Computed values

amorphous phase of In-Ga-Zn-O with 1:3:6 cation stoichiometry, Zn atom (bonded to 4 O; 3.08 Å from the defect) at an O vacancy (charge 0; the missing O was bonded to 2 Ga and 1 Zn; nearest metals Ga at 1.0 Å, Ga at 2.0 Å, Zn at 2.4 Å, Zn at 3.1 Å and Zn at 3.6 Å) / r2SCAN meta-GGA (remark: not checked against measurements; a learned potential made the glass; with the core hole its sign may differ) / initial-state Zn 1s binding energy relative to the average for zinc in the defect-free film: -0.14 eV / initial-state ΔBE(Zn 1s) vs. the same atom without the defect: -0.09 eV
amorphous gallium zinc oxide with an atomic Ga:Zn ratio of 1:5, Zn atom (bonded to 4 O; 3.49 Å from the defect) at an O vacancy holding two H (charge +2; as one H on metal and a hydroxyl; the missing O was bonded to 4 Zn; nearest metals Zn at 1.9 Å, Zn at 2.0 Å, Zn at 2.4 Å, Zn at 2.7 Å and Zn at 3.5 Å) / r2SCAN meta-GGA (remark: not checked against measurements; a learned potential made the glass; without the cell's charged background, about 0.2 eV higher per unit of positive charge; with the core hole its sign may differ) / initial-state Zn 1s binding energy relative to the average for zinc in the defect-free film: -0.27 eV / initial-state ΔBE(Zn 1s) vs. the same atom without the defect: 0.09 eV
amorphous phase of In-Ga-Zn-O with 1:3:2 cation stoichiometry, Zn atom (bonded to 4 O; 2.44 Å from the defect) at interstitial H (charge +1; as a hydroxyl; nearest metals Zn at 2.2 Å, Zn at 2.4 Å, In at 2.6 Å, Zn at 2.6 Å and Ga at 2.9 Å) / r2SCAN meta-GGA (remark: not checked against measurements; a learned potential made the glass; without the cell's charged background, about 0.2 eV higher per unit of positive charge; with the core hole its sign may differ) / initial-state Zn 1s binding energy relative to the average for zinc in the defect-free film: 0.23 eV / initial-state ΔBE(Zn 1s) vs. the same atom without the defect: 0.33 eV
amorphous indium zinc oxide with an atomic In:Zn ratio of 1:1, Zn atom (bonded to 4 O; 3.28 Å from the defect) at an O vacancy with one H 4.1 Å away (charge -1; as H on metal; the missing O was bonded to 2 In and 2 Zn; the metals nearest to the vacant site are Zn at 1.6 Å, In at 1.8 Å, In at 2.5 Å, In at 3.1 Å and Zn at 3.3 Å) / r2SCAN meta-GGA (remark: not checked against measurements; a learned potential made the glass; metals trap two of the electrons, and in HSE06 such forms are almost never as stable as charge +1; without the cell's charged background, about 0.2 eV higher per unit of positive charge; with the core hole its sign may differ) / initial-state Zn 1s binding energy relative to the average for zinc in the defect-free film: 0.19 eV / initial-state ΔBE(Zn 1s) vs. the same atom without the defect: -0.05 eV
amorphous indium zinc oxide with an atomic In:Zn ratio of 1:5, Zn atom (bonded to 4 O; 2.57 Å from the defect) at interstitial H (charge +1; as a hydroxyl; nearest metals Zn at 2.4 Å, Zn at 2.6 Å, Zn at 2.6 Å, Zn at 2.8 Å and Zn at 2.9 Å) / r2SCAN meta-GGA (remark: not checked against measurements; a learned potential made the glass; includes a lasting rearrangement of the glass; without the cell's charged background, about 0.2 eV higher per unit of positive charge; with the core hole its sign may differ) / initial-state Zn 1s binding energy relative to the average for zinc in the defect-free film: -0.28 eV / initial-state ΔBE(Zn 1s) vs. the same atom without the defect: -0.01 eV
amorphous In-Zn oxide (In:Zn = 2:1), Zn atom (with a share of the trapped electrons; neighbours O at 1.94, 2.05 and 2.08 Å; nearest metal Zn at 2.41 Å; 1.74 Å from the defect) at an O vacancy with one H 3.7 Å away (charge -1; as H on metal; the missing O was bonded to 1 In and 2 Zn; the metals nearest to the vacant site are Zn at 1.7 Å, In at 1.8 Å, Zn at 1.8 Å, Zn at 3.0 Å and In at 3.4 Å) / r2SCAN meta-GGA (remark: not checked against measurements; a learned potential made the glass; it may ionize in a larger cell; metals trap two of the electrons, and in HSE06 such forms are almost never as stable as charge +1; without the cell's charged background, about 0.2 eV higher per unit of positive charge; with the core hole its sign may differ) / initial-state Zn 1s binding energy relative to the average for zinc in the defect-free film: 0.76 eV / initial-state ΔBE(Zn 1s) vs. the same atom without the defect: 0.70 eV
amorphous phase of In-Ga-Zn-O with 1:1:2 cation stoichiometry, Zn atom (bonded to 4 O; 3.95 Å from the defect) at an O vacancy holding one H (charge +1; as H on metal; the missing O was bonded to 1 In, 1 Ga and 2 Zn; nearest metals Ga at 1.8 Å, Zn at 2.2 Å, In at 2.5 Å, Zn at 2.9 Å and Ga at 3.2 Å) / r2SCAN meta-GGA (remark: not checked against measurements; a learned potential made the glass; without the cell's charged background, about 0.2 eV higher per unit of positive charge; with the core hole its sign may differ) / initial-state Zn 1s binding energy relative to the average for zinc in the defect-free film: -0.06 eV / initial-state ΔBE(Zn 1s) vs. the same atom without the defect: -0.02 eV
amorphous In-Ga-Zn oxide (In:Ga:Zn = 5:1:6), Zn atom (bonded to 4 O; to 5 O without the defect; 2.62 Å from the defect) at an O vacancy with one H 2.1 Å away (charge -1; as H on metal; the missing O was bonded to 2 In and 2 Zn; the metals nearest to the vacant site are In at 1.4 Å, Zn at 2.2 Å, Zn at 2.6 Å, Zn at 2.7 Å and In at 2.7 Å) / r2SCAN meta-GGA (remark: not checked against measurements; a learned potential made the glass; the structure isn't a minimum in HSE06; it may ionize in a larger cell; metals trap two of the electrons, and in HSE06 such forms are almost never as stable as charge +1; without the cell's charged background, about 0.2 eV higher per unit of positive charge; with the core hole its sign may differ) / initial-state Zn 1s binding energy relative to the average for zinc in the defect-free film: 0.35 eV / initial-state ΔBE(Zn 1s) vs. the same atom without the defect: 0.25 eV
amorphous gallium zinc oxide with an atomic Ga:Zn ratio of 1:2, Zn atom (bonded to 4 O; 3.61 Å from the defect) at interstitial H (charge -1; as H on metal; nearest metals Ga at 1.6 Å, Zn at 1.7 Å, Zn at 2.8 Å, Ga at 3.1 Å and Zn at 3.4 Å) / r2SCAN meta-GGA (remark: not checked against measurements; a learned potential made the glass; usually not the lowest form at this charge; includes a lasting rearrangement of the glass; without the cell's charged background, about 0.2 eV higher per unit of positive charge; with the core hole its sign may differ) / initial-state Zn 1s binding energy relative to the average for zinc in the defect-free film: -0.36 eV / initial-state ΔBE(Zn 1s) vs. the same atom without the defect: -0.05 eV
amorphous indium zinc oxide with an atomic In:Zn ratio of 1:3, Zn atom (bonded to 4 O; 3.53 Å from the defect) at an O vacancy (charge +2; the missing O was bonded to 1 In and 2 Zn; nearest metals Zn at 2.2 Å, In at 2.2 Å, Zn at 2.2 Å, Zn at 2.5 Å and Zn at 2.8 Å) / r2SCAN meta-GGA (remark: not checked against measurements; a learned potential made the glass; without the cell's charged background, about 0.2 eV higher per unit of positive charge; with the core hole its sign may differ) / initial-state Zn 1s binding energy relative to the average for zinc in the defect-free film: 0.10 eV / initial-state ΔBE(Zn 1s) vs. the same atom without the defect: -0.09 eV
amorphous gallium zinc oxide with an atomic Ga:Zn ratio of 1:1, Zn atom (bonded to 4 O; 3.90 Å from the defect) at an O vacancy (charge +2; the missing O was bonded to 2 Ga and 1 Zn; nearest metals Zn at 1.5 Å, Ga at 2.1 Å, Ga at 2.9 Å, Zn at 3.1 Å and Ga at 3.3 Å) / r2SCAN meta-GGA (remark: not checked against measurements; a learned potential made the glass; includes a lasting rearrangement of the glass; without the cell's charged background, about 0.2 eV higher per unit of positive charge; with the core hole its sign may differ) / initial-state Zn 1s binding energy relative to the average for zinc in the defect-free film: -0.03 eV / initial-state ΔBE(Zn 1s) vs. the same atom without the defect: -0.07 eV
glassy InGaZnO4, Zn atom (bonded to 4 O; 2.23 Å from the defect) at an O vacancy with one H 4.2 Å away (charge -1; as H on metal; the missing O was bonded to 2 In, 1 Ga and 1 Zn; the metals nearest to the vacant site are In at 1.6 Å, In at 2.0 Å, Zn at 2.2 Å, Ga at 3.3 Å and Ga at 3.4 Å) / r2SCAN meta-GGA (remark: not checked against measurements; a learned potential made the glass; metals trap two of the electrons, and in HSE06 such forms are almost never as stable as charge +1; without the cell's charged background, about 0.2 eV higher per unit of positive charge; with the core hole its sign may differ) / initial-state Zn 1s binding energy relative to the average for zinc in the defect-free film: 0.05 eV / initial-state ΔBE(Zn 1s) vs. the same atom without the defect: 0.27 eV